Crystal & Space group & System & Method & Density of states within about 0.2 eV of the Fermi level [states/eV per atom] \\
\hline
IrRh3 & I4/mmm & (100) surface, 3.8 Å film & GGA-PBEsol & 2.104 \\
AgCu$_2$ & I4/mmm, tetragonal & (110) slab, 7.7 Å thick film & r2SCAN meta-GGA & 0.321 \\